First-principles data

hydroxylated monoclinic HfO2(001), with 7.6 bridging OH per nm², then modified (added HF: 5.7 per nm²), recoil ejection of HfF from the surface, collective outward surface-normal kick of HfF, 5 Hf-O and 1 Hf-F substrate bonds, Hf 1.93 Å below the highest atom, 1.06 nm² cell, 0 K by r2SCAN → mean length of its Hf-O bonds to the surface (before the kick) 2.12 Å, length of its Hf-F bond to the surface (before the kick) 2.10 Å, Hf-F bond length within the group (before the kick) 2.03 Å, total Bader charge of the group (before the kick) 1.94 e, Bader charge of the kicked Hf (before the kick) 2.70 e, mean Bader charge of the F bonded to it (before the kick) -0.77 e